DFT results

Compound & Symmetry & Theory & Result \\
\hline
AuSeSn$_2$ & No. 166 & r2SCAN+rVV10 & reflectivity at 450 nm 73 %; reflectivity at 550 nm 73 %; reflectivity at 633 nm 70 %; reflectivity at 650 nm 71 % \\
B$_{12}$H$_{18}$N$_2$Na$_2$ & No. 164 & r2SCAN+rVV10 & energy above the convex hull 50 meV per atom; E$_{coh}$ 4.17 eV/atom; mass per unit volume 1.19 g/cm^3 \\